{"compound": "AgBiF5", "space_group": "C2/c, #15", "method": "DFT-r2SCAN", "volumetric mass density [g/cm3]": 5.54}
{"compound": "La2CuZn4Ge3", "space_group": "P-4m2, #115", "method": "DFT-r2SCAN", "volumetric mass density [g/cm3]": 7.15}
{"compound": "Sc4FeRu3", "space_group": "I4/mmm, #139", "method": "DFT-r2SCAN", "volumetric mass density [g/cm3]": 6.77}
{"compound": "Ca2NiRh3Sb4", "space_group": "P-4m2, #115", "method": "DFT-r2SCAN", "volumetric mass density [g/cm3]": 7.36}
{"compound": "apatite-type Ba5Mn3O12F", "method": "r2SCAN+U", "volumetric mass density [g/cm3]": 4.99}
{"compound": "YbVO3", "space_group": "P-1, #2", "method": "r2SCAN+U", "volumetric mass density [g/cm3]": 8.25}
{"compound": "Ba2NiReO6", "space_group": "Fm-3m, #225", "method": "r2SCAN+U", "volumetric mass density [g/cm3]": 7.81}
{"compound": "Cu2FeO4", "space_group": "I4_1/amd, #141", "method": "r2SCAN+U", "volumetric mass density [g/cm3]": 5.32}
{"compound": "Ba2AgAu4Sb3", "space_group": "P-4m2, #115", "method": "r2SCAN+rVV10", "volumetric mass density [g/cm3]": 9.98}
{"compound": "AgMgF3", "space_group": "R-3c", "method": "DFT-r2SCAN", "volumetric mass density [g/cm3]": 5.27}
{"compound": "Rb3CoF6", "space_group": "C2/m, #12", "method": "r2SCAN+U", "volumetric mass density [g/cm3]": 3.91}
{"compound": "Fe2AuO", "space_group": "Ima2", "method": "DFT-r2SCAN", "volumetric mass density [g/cm3]": 10.1}